formula & symmetry & system & functional & remark & result \\
\hline
TiN & Fm-3m & Fe migration by the vacancy mechanism, on N's site, paired with a vacancy of N & optB86b-vdW on r2SCAN geometries & not checked against measurements & E$_{b}$(solute–vacancy), with E$_{b}$ > 0 for attraction 0.02 eV \\
loss of neutral OH from La(OH)$_{3}$⁻ to form La(OH)$_{2}$⁻ in the gas phase & - & - & ωB97M-V//ωB97X-D3(BJ) & not checked against measurements & fragmentation energy at 0 K 4.86 eV \\